Computed values

When MnFeCo$_3$Ni$_3$ (space group No. 115) ((001) plane strained biaxially by +2.4%) is calculated with PBEsol, the magnetic moment is 1.4 μ_B/atom.
We ran PBEsol on CuAlCr$_2$S$_6$ (space group No. 146) and found that its magnetic moment is 0.4 μ_B/atom.
We ran PW91 on ordered W$_{0.5}$Mo$_{0.5}$Zn$_6$ (space group No. 166) and found that its magnetic moment is 0.0 μ_B/atom.
When Ni$_2$HfMnO$_6$ (space group No. 146) (cell parameters taken from Ni$_2$HfTiO$_6$) is calculated with PBE, the magnetic moment is 0.0 μ_B/atom.
When LiFeAs (space group P4/nmm) is calculated with rev-vdW-DF2, the magnetic moment is 0.1 μ_B/atom.
We ran RPBE on VPtSSe$_3$ (space group No. 156) and found that its magnetic moment is 0.2 μ_B/atom.
When ReRu (space group No. 221) is calculated with PBEsol (remark: doubtful), the magnetic moment is 0.1 μ_B/atom.
We ran r²SCAN on Li$_3$Cr$_2$FeO$_6$ (space group No. 12) and found that its magnetic moment is 0.0 μ_B/atom.